Computed values

Q: What does hybrid DFT (HSE06) give for Va_Ga-O_N in gallium nitride (GaN) (charge +1, spin 3/2, about Cs symmetry, nucleus: Ga with 4 N at 1.93 to 1.94 Å, 1.93 Å from the atom with the most spin, mean of 2 alike, the lower in isotropic coupling's size of 2 such) (remark: a state with opposed spins is lower; the ground state is unsure)?
A: The quadrupole coupling eQVzz/h of ⁶⁹Ga is 10.3 MHz, the field-gradient asymmetry η is 0.34, the net spin on the atom (in its Voronoi cell) is -0.004 electrons, the net s spin on the atom (in its PAW sphere) is -0.006 electrons, the net p spin on the atom (in its PAW sphere) is -0.011 electrons and the net d spin on the atom (in its PAW sphere) is 0.010 electrons.

Q: What does r²SCAN on HSE06 geometries give for the Na_Ga defect in beta-gallium oxide (charge -1, spin 1/2, on the Ga site with 6 O at a mean 2.00 Å, about C1 symmetry, nucleus: Ga with 6 O at 1.94 to 2.05 Å, 2.05 Å from the atom with the most spin)?
A: The quadrupole coupling eQVzz/h of ⁶⁹Ga is 15.5 MHz and the net spin on the atom (in its Voronoi cell) is -0.006 electrons.

Q: What does hybrid DFT (HSE06) give for Mn on Ga's site in InGaZnO4 (P2/m) (Ga and Zn ordered in rows, charge +1, spin 3/2, about Cs symmetry, nucleus: Ga with 4 O at 1.88 to 1.90 Å, 3.15 Å from the atom with the most spin)?
A: The quadrupole coupling eQVzz/h of ⁶⁹Ga is -8.99 MHz, the field-gradient asymmetry η is 0.81, the net spin on the atom (in its Voronoi cell) is 0.005 electrons, the net s spin on the atom (in its PAW sphere) is 0.002 electrons and the net p spin on the atom (in its PAW sphere) is 0.003 electrons.